Simulation summary

Crystal; Symmetry; Case; Method; Remark; Result
α-AlF3(01-12), five-coordinated site; -; ligand transfer F* + Ga(NMe2)3 → NMe2* + GaF(NMe2)2, which hands NMe2 to a top Al atom (originally bonded to 5 F), periodic surface cell, 1.92 nm² in area; r2SCAN+rVV10; -; zero-point vibrational energy correction to the adsorption energy before reaction 0.1 eV
tellurantimony (antimony(III) telluride); -; Li dopant on a Sb site (Li_Sb), at the chemical-potential limit giving the lowest formation energy, Δμ(Li) = -1.77 eV, Δμ(Sb) = -0.33 eV (elemental references); r2SCAN+rVV10 with HSE06 band edges; "an unsure finite-size correction; not checked against measurements"; "ΔEf(q = -2) with the Fermi energy at the VBM 0.13 eV; formation energy ΔEf with the Fermi level at the center of the bandgap -0.30 eV"
clean p(2×2)-reconstructed Si0.5Ge0.5(100) surface with asymmetric dimers; -; "surface Si atom (bonded to Si and 2 Ge, and to P of the adsorbate; 0.7 Å below the adsorbate-free surface's top heavy atom) beside intact adsorbed PH3, adsorbed at a surface density of 0.82 × 10¹⁴ per cm²"; r2SCAN+rVV10; one random arrangement of the alloy; "interatomic distance between bonded Si atoms 2.35 angstrom; d_min(Si–Ge) 2.41 angstrom; largest bonded Si–Ge distance 2.52 angstrom; distance from surface Si to the bonded P atom of the adsorbate 2.29 angstrom"
amorphous In-Ga mixed oxide with a molar In-to-Ga ratio of 2:1; -; "O atom (bonded to 1 In and 2 Ga; 3.47 Å from the defect) at interstitial H (charge -1; as H on metal; nearest metals In at 1.8 Å, Ga at 2.5 Å, Ga at 2.8 Å, Ga at 2.9 Å and Ga at 3.0 Å)"; HSE06 on r2SCAN geometries; "such values missed their lab check; a learned potential made the glass; usually not the lowest form at this charge; includes a lasting rearrangement of the glass"; ¹⁷O quadrupolar coupling constant C_Q 6.08 MHz
bixbyite indium(III) oxide; No. 206; Cr dopant on an In site (Cr_In), In site with C2 symmetry, neutral charge state, 3 unpaired electrons; HSE06 hybrid DFT; -; "d_Cr–O (2 nearest O) 2.02 angstrom; Cr–O stretching force constant for the 2 nearest O neighbors 3.1 eV/Å²; 3rd to 4th shortest Cr–O interatomic distance 2.07 angstrom; spring constant for stretching between chromium and the 3rd to 4th closest oxygen atoms 2.0 eV/Å²; chromium–oxygen separation for the 5th to 6th closest neighbouring oxygen atoms 2.09 angstrom; bond-stretching force constant k between Cr and its 5th through 6th closest O atoms 0.8 eV/Å²"
antipolar o-ZrO2 (Pbca) with 6.25% of cation sites occupied by La and 6.25% by Ta; -; polar-phase (001) in-plane lattice, ε∥ = +2%, this phase in its lowest-energy epitaxial orientation, single quasirandom Zr28La2Ta2O64 supercell; r2SCAN+rVV10; not checked against measurements; ΔE relative to the polar Pca2_1 film -14.9 meV per formula unit
a-SiO2 with 4.1 surface OH sites per nm²; -; "band of the C-H stretch of CH2 bonded to C and N (mixed with the antisymmetric C-H stretch of CH2 bonded to two C; the highest in wavenumber of 3 such; 2 modes per cell) at the reacting site after the step O-H* + SiMe3(NC4H8) → O-SiMe2(NC4H8)* + CH4, computational cell 1.5 nm² in area"; rev-vdW-DF2; "one small patch, and a learned potential made the glass; the product may have lower forms"; average interatomic distance in the bonds that stretch 1.101 angstrom
otherwise hydrogen-covered silicon (001)-(2×1) surface; -; "reaction SiCl3* + H* → SiCl2* + HCl(g) (elimination from an adsorbed fragment; the group's Cl leaves with the other site's H) at neighbouring atoms of two dimers in one row (Si-SiCl3 and Si-H), slab model with a 2.36 nm² lateral cell"; HSE06-D3(BJ)//r2SCAN+rVV10; "not checked against measurements; a lower path may exist; the path ends above the lowest product, and the step's own rise may be far lower; the path's product lies well above the lowest"; overall kinetic barrier for reaction and desorption (largest cumulative climb between any state and a later one) 3.46 eV